Simulation summary

formula	symmetry	system	functional	remark	result
trigonal ordered W$_{0.25}$Mo$_{0.75}$N	P$\bar{3}$m1	-	optB88-vdW	doubtful: it includes the strain energy of another functional's geometry	heat of formation -0.56 eV/atom
trigonal ordered W$_{0.5}$Mo$_{0.5}$S$_2$	P$\bar{3}$m1	biaxially strained by -3% in the (0001) plane	CHGNet 0.3.0+D3(BJ) (machine-learned potential)	-	ΔE vs. the undeformed cell 23.73 meV atom⁻¹; average in-plane stress (tensile positive) -7.226 GPa
tetragonal As1 Bi1 Ca1 Mn1	I4/mmm	biaxially strained by +4.5% in the (001) plane	HSE03	doubtful: the step to a band edge, which was taken from another method's bands, may not hold here	calculated electronic band gap 0.56 eV
rhombohedral Hf1 Mo1 Na2 O6	R3	+1% uniaxial deformation along [1$\bar{1}$00]	PET-OMat-S (machine-learned potential)	-	ΔE vs. the undeformed cell 0.117 meV atom⁻¹; uniaxial normal stress (compression negative) 1.412 GPa